Simulation summary

Crystal, Space group, System, Theory, Remark, net reaction energy per atom removed [eV]
clean Cu2O(111) surface, -, "reaction Cu* + HCl(g) + CO(g) → Cu vacancy holding 1 H + CuCl(CO)(g) at a top Cu atom (originally bonded to 1 O), periodic surface cell, 1.24 nm² in area", RPBE//r²SCAN+rVV10, not checked against measurements; its electronic state is in doubt, -1.20
FeF3(01-12) at its fivefold site, -, "reaction Fe* + 3 F* + SiCl4(g) → Fe vacancy + FeF2Cl(g) + SiFCl3(g) at a top Fe atom (originally bonded to 5 F), periodic surface cell, 1.33 nm² in area", ωB97M-V//r²SCAN+rVV10, r2SCAN+rVV10 missed its lab check on which materials etch, 4.12
beta-ZrF4 (-111), -, "reaction Zr* + 4 F* + 3 C2H6(g) → Zr vacancy + ZrF(C2H5)3(g) + 3 HF(g) at a top Zr atom (originally bonded to 6 F), periodic surface cell, 1.80 nm² in area", rev-vdW-DF2//r²SCAN+rVV10, r2SCAN+rVV10 missed its lab check on which materials etch, 9.48
SnF4(001), -, "reaction Sn* + 4 F* + Zn(C2H5)2(g) → Sn vacancy + SnF3(C2H5)(g) + ZnF(C2H5)(g) at a top Sn atom (originally bonded to 6 F), periodic surface cell, 1.65 nm² in area", ωB97M-V//r²SCAN+rVV10, r2SCAN+rVV10 missed its lab check on which materials etch, 3.25
CdF2(111), -, "reaction Cd* + 2 F* + 2 Sn(acac)2(g) → Cd vacancy + Cd(acac)2(g) + 2 SnF(acac)(g) at a top Cd atom (originally bonded to 7 F), periodic surface cell, 1.50 nm² in area", r²SCAN+rVV10, this method missed its lab check on which materials etch, 3.51
YF3(010), -, "reaction Y* + 3 F* + 3 HI(g) → Y vacancy + YI3(g) + 3 HF(g) at a top Y atom (originally bonded to 8 F), periodic surface cell, 1.66 nm² in area", ωB97M-V//r²SCAN+rVV10, r2SCAN+rVV10 missed its lab check on which materials etch, 6.96
sixfold-coordinated site on the α-AlF3 (01-12) surface, -, "reaction Al* + 3 F* + 2 Al(CH3)3(g) → Al vacancy + 3 AlF(CH3)2(g) at a top Al atom (originally bonded to 6 F), periodic surface cell, 1.92 nm² in area", ωB97M-V//r²SCAN+rVV10, r2SCAN+rVV10 missed its lab check on which materials etch, 4.96
fluorinated (-111) surface of monoclinic HfO2 with 18.3 F atoms per nm², -, "reaction Hf* + 4 F* + 4 C2H6(g) → Hf vacancy + Hf(C2H5)4(g) + 4 HF(g) at a top Hf atom (originally bonded to 6 F; already out on the surface, 6.3 Å from its lattice site), for a reconstructed variant of the surface, lateral cell area 1.31 nm²", rev-vdW-DF2//r²SCAN+rVV10, "r2SCAN+rVV10 missed its lab check on which materials etch; the surface has many rebuilt forms, and lower ones may exist; the surface is metastable, as it has a lower form", 11.91
glassy HfOF2, -, "reaction Hf* + 4 F* + 2 SiI4(g) → Hf vacancy + HfF2I2(g) + 2 SiFI3(g) at a top Hf atom (originally bonded to 6 F), periodic surface cell, 1.39 nm² in area", ωB97M-V//r²SCAN+rVV10, r2SCAN+rVV10 missed its lab check on which materials etch; one site of one small amorphous model, 2.57
GaF3(01-12) at its fivefold site, -, "reaction Ga* + 3 F* + 2 SiBr4(g) → Ga vacancy + GaFBr2(g) + 2 SiFBr3(g) at a top Ga atom (originally bonded to 5 F), periodic surface cell, 2.01 nm² in area", HSE06-D3(BJ)//r²SCAN+rVV10, r2SCAN+rVV10 missed its lab check on which materials etch, 2.19
fluorinated rutile SnO2(110) surface with F coverage of 9.3 nm⁻², -, "reaction Sn* + 4 F* + 3 Ga(NMe2)3(g) → Sn vacancy + SnF(NMe2)3(g) + 3 GaF(NMe2)2(g) at a top Sn atom (originally bonded to 5 O and 1 F), periodic surface cell, 1.29 nm² in area", rev-vdW-DF2//r²SCAN+rVV10, r2SCAN+rVV10 missed its lab check on which materials etch; sensitive to the slab's thickness, 3.99
unfunctionalized hexagonal La2O3(0001), -, "reaction La* + 3 HCl(g) + 2 CO(g) → La vacancy holding 3 H + LaCl3(CO)2(g) at a top La atom (originally bonded to 6 O), periodic surface cell, 1.20 nm² in area", ωB97M-V//r²SCAN+rVV10, not checked against measurements; the last uptake includes an O atom's return to its site, -1.79
bulk crystalline MnCl2, R-3m, etch reaction MnCl2(s) + 2 HCOOH(g) → Mn(HCOO)2(g) + 2 HCl(g), RPBE//r²SCAN+rVV10, only r2SCAN+rVV10 has a lab check's verdict, 1.49
glassy ZrF4, -, "reaction Zr* + 4 F* + 4 SiI4(g) → Zr vacancy + ZrI4(g) + 4 SiFI3(g) at a top Zr atom (originally bonded to 6 F), periodic surface cell, 1.39 nm² in area", rev-vdW-DF2//r²SCAN+rVV10, r2SCAN+rVV10 missed its lab check on which materials etch; one site of one small amorphous model, 1.71
bulk ZnF2, P42/mnm, etch reaction ZnF2(s) + CF3COOH(g) → ZnF(CF3COO)(g) + HF(g), r²SCAN+rVV10, -, 2.72
CuCl2(001), -, "reaction Cu* + 2 Cl* + HNMe2(g) → Cu vacancy + CuCl(NMe2)(g) + HCl(g) at a top Cu atom (originally bonded to 4 Cl), periodic surface cell, 1.67 nm² in area", rev-vdW-DF2//r²SCAN+rVV10, r2SCAN+rVV10 missed its lab check on which materials etch; a lower magnetic state may exist; its electronic state is in doubt, 2.76
bulk crystalline LaCl3, P63/m, etch reaction LaCl3(s) + 2 PF3(g) → LaCl3(PF3)2(g), rev-vdW-DF2//r²SCAN+rVV10, only r2SCAN+rVV10 has a lab check's verdict, 2.55
SrF2(111), -, "reaction Sr* + 2 F* + HCOOH(g) → Sr vacancy + SrF(HCOO)(g) + HF(g) at a top Sr atom (originally bonded to 7 F), periodic surface cell, 1.29 nm² in area", HSE06-D3(BJ)//r²SCAN+rVV10, r2SCAN+rVV10 missed its lab check on which materials etch, 6.22
fluorinated (111)-oriented slab of bixbyite In2O3 with 3.4 × 10¹⁴ fluorine atoms per cm², -, "reaction In* + 3 F* + PEt3(g) → In vacancy + InF3(PEt3)(g) at a top In atom (originally bonded to 3 O and 3 F), periodic surface cell, 1.78 nm² in area", r²SCAN+rVV10, not checked against measurements, 4.70
MgF2(110), -, "reaction Mg* + 2 F* + 2 Hdmae(g) → Mg vacancy + Mg(dmae)2(g) + 2 HF(g) (dmae = 2-dimethylaminoethoxide) at a top Mg atom (originally bonded to 5 F), periodic surface cell, 1.58 nm² in area", r²SCAN+rVV10, this method missed its lab check on which materials etch, 6.04
ScF3(100) surface at a six-coordinate site, -, "reaction Sc* + 3 F* + 3 Si(CH3)3(OCH3)(g) → Sc vacancy + Sc(OCH3)3(g) + 3 SiF(CH3)3(g) at a top Sc atom (originally bonded to 6 F), periodic surface cell, 1.62 nm² in area", HSE06-D3(BJ)//r²SCAN+rVV10, r2SCAN+rVV10 missed its lab check on which materials etch; includes a rearrangement of the surface; the vacancy's form may be peculiar to r2SCAN+rVV10, 5.06
β-PbF2(111), -, "reaction Pb* + 2 F* + 2 Zn(C2H5)2(g) → Pb vacancy + Pb(C2H5)2(g) + 2 ZnF(C2H5)(g) at a top Pb atom (originally bonded to 7 F), 1.35 nm² cell", RPBE//r²SCAN+rVV10, r2SCAN+rVV10 missed its lab check on which materials etch; may include a rearrangement of the surface; the vacancy's form may be peculiar to r2SCAN+rVV10, 3.67
CoCl2(10-14) with an extra CoCl2 formula unit, -, "reaction Co* + 2 Cl* + 2 HCOOH(g) → Co(HCOO)2(g) + 2 HCl(g) at the added Co atom (originally bonded to 4 Cl), periodic surface cell, 1.49 nm² in area", rev-vdW-DF2//r²SCAN+rVV10, r2SCAN+rVV10 missed its lab check on which materials etch; its electronic state is in doubt, 1.82
bulk crystalline LiF, Fm-3m, etch reaction LiF(s) + iPrOH(g) → Li(OiPr)(g) + HF(g), RPBE//r²SCAN+rVV10, only r2SCAN+rVV10 has a lab check's verdict, 3.05